Simulation summary

DFT-r2SCAN run on CdSbS2Br (C2/m, no. 12), -3% uniaxial deformation along [100] (remark: without LO-TO splitting) finished: ω_max(Γ) = 321 cm⁻¹
PET-OMat-S (machine-learned potential) run on Mg2ZrSnS6 (R3) (remark: without LO-TO splitting) finished: ω_max(Γ) = 333 cm⁻¹
DFT-r2SCAN run on K2CdZnBi2 (P-6m2, no. 187) (remark: without LO-TO splitting) finished: ω_max(Γ) = 152 cm⁻¹
rigid-ion Morse (force field) run on SnGe2O6 (C222) (remark: without LO-TO splitting) finished: ω_max(Γ) = 1036 cm⁻¹